Calculations on HfSiO₄ in F4̄3m, #216 with GGA-PBEsol yield a calculated smallest direct gap of 5.072 eV.
With GGA-PBEsol, we obtain for Ta₂Mo₂Co₁₁Ni in Amm2, #38 a lattice constant a of 8.138 Å, a lattice constant b of 5.080 Å, a lattice constant c of 8.761 Å, a density of 11.56 g/cm³, a mean distance to the nearest neighbour of 2.454 Å and a shortest distance from Ta to its first shell of neighbours of 2.525 Å.
With GGA-PBEsol, we obtain for W₂MoSi₆ in C222, #21 (+1.6% biaxial strain parallel to (100)) an energy relative to the unstrained cell of 10.68 meV/atom and a mean in-plane stress, positive in tension of 7.881 GPa.
Calculations on PtPdSi in Amm2, #38 (ε_biax = +1.6% in the (001) plane, all other strains zero) with GGA-PBEsol yield a calculated band gap of 0.00 eV.
Calculations on Li₂HfWO₆ in R3, #146 (uniaxial [0001] strain of +1.2%) with HSE06@PBE yield a calculated band gap of 4.84 eV.
With r²SCAN, we obtain for CuAl2-type Zr₂Rh a formation energy of -0.60 eV per atom.
With MACE-MPA-0 (machine-learned potential), we obtain for CoNi in Pm-3m (remark: doubtful: the cell is unstable against strain in DFT) an elastic constant C11 of 165.6 GPa, an elastic constant C12 of 226.0 GPa and an elastic constant C44 of 158.7 GPa.
With PBE0, we obtain for Al₄PAs₃ in Pmm2, #25 a calculated smallest direct gap of 2.787 eV.